Calculated properties

Q: What does r2SCAN give for an O atom (neighbours Zn at 2.03 Å (which has 5 O), In at 2.04 Å (4 O), Zn at 2.04 Å (4 O), Zn at 2.15 Å (4 O); 2.38 Å from the defect) at an O vacancy holding one H (charge +1; as H on metal; the missing O was bonded to 1 In, 1 Ga and 1 Zn; nearest metals Ga at 1.8 Å, Zn at 2.1 Å, In at 2.4 Å, Zn at 3.0 Å and Ga at 3.5 Å) in non-crystalline InGaZnO4 (remark: such values missed their lab check; a learned potential made the glass; includes a lasting rearrangement of the glass)?
A: The ¹⁷O QCC (C_Q) is -3.80 MHz and the electric-field-gradient (EFG) asymmetry η is 0.51.

Q: What does HSE06 on r2SCAN geometries give for an O atom (bonded to 2 In and 1 Ga at 1.81 to 2.15 Å) in a-In–Ga–Zn–O with cation ratio In:Ga:Zn = 4:1:1 (defect-free quenched configuration #2) (remark: such values missed their lab check; a learned potential made the glass)?
A: The ¹⁷O QCC (C_Q) is 6.02 MHz.

Task: estimate the LAK on r2SCAN geometries result for an O atom (of a hydroxyl; neighbours Ga at 1.89 Å (which has 4 O), In at 2.16 Å (6 O); H at 1.010 Å; 1.01 Å from the defect) at interstitial H (charge -1; as a hydroxyl; nearest metals Ga at 2.4 Å, Ga at 2.5 Å, In at 2.6 Å, Zn at 3.0 Å and In at 3.1 Å) in a-In–Ga–Zn–O with cation ratio In:Ga:Zn = 5:1:3 (remark: such values missed their lab check; a learned potential made the glass; it may ionize in a larger cell; metals trap two of the electrons, and in HSE06 such forms are almost never as stable as charge +1; includes a lasting rearrangement of the glass; the sign means little, as η is near 1).
Answer: ¹⁷O QCC (C_Q) 4.95 MHz and electric-field-gradient (EFG) asymmetry η 0.95

Q: What does HSE06 on r2SCAN geometries give for an O atom (bonded to 1 In and 2 Zn; to 1 In and 3 Zn without the defect; 3.45 Å from the defect) at an O vacancy holding one H (charge -1; as H on metal; the missing O was bonded to 2 Ga and 1 Zn; nearest metals Zn at 1.2 Å, Ga at 1.8 Å, Ga at 2.2 Å, Zn at 3.1 Å and Zn at 3.6 Å) in amorphous In-Ga-Zn oxide (In:Ga:Zn = 1:3:2) (remark: such values missed their lab check; a learned potential made the glass; metals trap two of the electrons, and in HSE06 such forms are almost never as stable as charge +1; includes a lasting rearrangement of the glass)?
A: The ¹⁷O QCC (C_Q) is -6.01 MHz.

Task: estimate the LAK on r2SCAN geometries result for an O atom (bonded to 3 In at 2.01 to 2.19 Å) in a-In–Ga–Zn–O with cation ratio In:Ga:Zn = 2:1:1 (defect-free quenched configuration #7) (remark: such values missed their lab check; a learned potential made the glass).
Answer: ¹⁷O QCC (C_Q) 4.85 MHz

Q: What does LAK on r2SCAN geometries give for an O atom (bonded to 2 In and 2 Zn; 2.93 Å from the defect) at interstitial H (charge -1; as H on metal; nearest metals Zn at 1.7 Å, In at 1.9 Å, Zn at 2.5 Å, In at 2.9 Å and Zn at 3.2 Å) in a-In–Ga–Zn–O with cation ratio In:Ga:Zn = 1:1:4 (remark: such values missed their lab check; a learned potential made the glass; usually not the lowest form at this charge; the sign means little, as η is near 1)?
A: The ¹⁷O QCC (C_Q) is 3.18 MHz.

Q: What does r2SCAN give for an O atom (bonded to 3 In and 1 Zn; 2.65 Å from the defect) at an O vacancy (charge 0; the missing O was bonded to 2 In and 2 Zn; nearest metals Zn at 1.7 Å, In at 2.0 Å, Zn at 2.3 Å, In at 2.5 Å and In at 3.2 Å) in amorphous In-Ga-Zn oxide (In:Ga:Zn = 3:1:2) (remark: such values missed their lab check; a learned potential made the glass; it may ionize in a larger cell)?
A: The ¹⁷O QCC (C_Q) is -2.58 MHz and the electric-field-gradient (EFG) asymmetry η is 0.21.

Task: estimate the HSE06 on r2SCAN geometries result for an O atom (bonded to 4 In; 3.81 Å from the defect) at an O vacancy holding one H (charge +1; as H on metal; the missing O was bonded to 3 In; nearest metals In at 2.1 Å, In at 2.3 Å, In at 3.1 Å, In at 3.7 Å and In at 3.9 Å) in non-crystalline In2O3 (remark: such values missed their lab check; a learned potential made the glass; includes a lasting rearrangement of the glass; the sign means little, as η is near 1).
Answer: ¹⁷O QCC (C_Q) 2.76 MHz

Task: estimate the r2SCAN result for an O atom (bonded to 2 Ga and 1 Zn; 3.62 Å from the defect) at interstitial H (charge +1; as a hydroxyl; nearest metals Ga at 2.4 Å, In at 2.4 Å, In at 2.7 Å, Zn at 2.8 Å and Zn at 3.0 Å) in amorphous In-Ga-Zn oxide (In:Ga:Zn = 2:1:2) (remark: such values missed their lab check; a learned potential made the glass).
Answer: ¹⁷O QCC (C_Q) 4.60 MHz and electric-field-gradient (EFG) asymmetry η 0.31